Calculated properties

cubic Co3RuAl4 (space group Im-3m), (321) slab, no spin by DFT-r2SCAN → surface energy σ 2.90 J/m^2
Cu16Cd8GeSi8Te7S24 (space group Cm), (11-1) surface by DFT-r2SCAN → surface energy σ 0.42 J/m^2
triclinic AuSb16F47 (space group P1), (010) slab by r2SCAN+rVV10 → surface energy σ 0.36 J/m^2
tetragonal Zr2Cd3 (space group I4/mmm), (001) slab by DFT-r2SCAN → surface energy σ 0.87 J/m^2
monoclinic LiSi2BO6 (space group C2), (201) slab by DFT-r2SCAN → surface energy σ 1.03 J/m^2
rhombohedral BaSrIr (space group R-3m), (0001) slab by r2SCAN+rVV10 → surface energy σ 0.52 J/m^2
RuSbTe (space group Pnma), (100) surface by DFT-r2SCAN → surface energy σ 0.64 J/m^2
Sr3SnSeS3 (space group Cm), (130) surface by DFT-r2SCAN → surface energy σ 0.50 J/m^2